Calculated properties

LaAc2O3Br3 [C2/m, no. 12]
functional: r2SCAN meta-GGA
energy of formation: -3.30 eV per atom

Ga3InAs2Sb2 strained by −2%
functional: HSE with spin-orbit coupling, exact exchange interpolated by composition
height of the lowest X or L valley: 0.170 eV

Rb2SiF6 [P-3m1]
functional: r2SCAN meta-GGA
net moment: 0.00 μB per atom

KHgBi(0001) surface [P6_3/mmc, no. 194]
functional: r2SCAN+rVV10
surface energy: 0.35 J/m²

Sr2BiGaO6 [P2_1/c, no. 14]
functional: r2SCAN meta-GGA
density: 7.00 g/cm³
energy above competing phases: 16 meV/atom
cohesive energy: 4.77 eV/atom

Sr4PNI2 [P2/m, no. 10]
functional: r2SCAN+rVV10
volume: 30.4 Å³ per atom

crystal of InP grown at anion share 1 and a temperature of 600 °C, with magnesium doping of 10^18 per cm³
functional: r2SCAN
log10 of the holes per cm³: 17.92
log10 of the compensating charge per cm³: 13.66
supersaturation: 0.406 eV

Na-doped (10^18.2 cm⁻³) SnSe alloyed with 35% SnS and grown at 700 °C with an anion share of 1
functional: r2SCAN
log10 of the holes per cm³: 20.40
log10 of the solubility per cm³: 20.69
supersaturation: -0.598 eV

TaO(AsO4) [Pnma, no. 62]
functional: r2SCAN meta-GGA
density: 5.05 g/cm³
cohesive energy: 5.79 eV/atom

Sr2SeCl2 [P-3m1, no. 164]
functional: r2SCAN+rVV10
energy of formation: -2.68 eV per atom

MgO: MgO with 3 N added, in charge state +1, structure fdd0ad
functional: PBEsol
energy from the start: -7.25 eV

Ti2Os(103) surface [I4/mmm, no. 139]
functional: GGA-PBE
work function: 4.52 eV

BaHF [P-62m]
functional: HSE06 hybrid DFT
calculated least direct gap: 4.55 eV

K3WP3 [Cmce, no. 64]
functional: r2SCAN+rVV10
remark: the magnetic order is undecided
net moment: 0.00 μB per atom

Au/Ir(111) surface strained by +1%
functional: RPBE with the computational hydrogen electrode
overpotential of oxygen reduction: 0.830 V

NiAl [P2_13, no. 198]
functional: r2SCAN meta-GGA
energy of formation: -0.64 eV per atom
measured: NiAl (Pm-3m): formation enthalpy = -118.4 kJ/mol